TiV2Si6 in C222 by HSE (remark: doubtful: it includes the strain energy of another functional's geometry) → E_form -0.54 eV/atom
Pt6Ag3AuCu4 in P1 by r²SCAN → E_form -0.04 eV/atom
Cs2AgAs in Cmcm by PET-MAD-S 1.6 (machine-learned potential) → E_form -0.48 eV/atom
MgCd5Y8Ag2 in I4/mmm by PET-MAD-S 1.6 (machine-learned potential) → E_form -0.35 eV/atom
Mo3Co3Al2 in R32 by MACE-MPA-0 (machine-learned potential) → E_form -0.09 eV/atom
Sc3Au2AlZn3 in Cm by MACE-MPA-0 (machine-learned potential) → E_form -0.56 eV/atom
Ti5Ni3 in Im-3m by mBEEF → E_form -0.22 eV/atom
Sc4Pd2AuGa in R-3m by GGA-PBEsol → E_form -0.82 eV/atom
La5P4Sb in C2/m by r2SCAN+SOC (remark: doubtful: it includes the strain energy of another functional's geometry) → E_form -1.74 eV/atom
Ti3Co3Pt2Al2 in C2/m by GAM (remark: doubtful: it includes the strain energy of another functional's geometry) → E_form -0.49 eV/atom
ZrScCo4Al2 in P4/mmm by rev-vdW-DF2 (remark: doubtful: it includes the strain energy of another functional's geometry) → E_form -0.47 eV/atom
CaGeSeO6 in P312 by rVV10 (remark: doubtful: it includes the strain energy of another functional's geometry) → E_form -1.65 eV/atom
CaMnFeSi2 in I-4m2 by MACE-MPA-0 (machine-learned potential) → E_form -0.46 eV/atom
MgYAuAg in F-43m by r²SCAN → E_form -0.57 eV/atom
Mg3SnSTe3 in Cm by r²SCAN → E_form -0.87 eV/atom
Ti2CrCN2 in I4mm by r²SCAN (remark: not the ground state) → E_form -1.29 eV/atom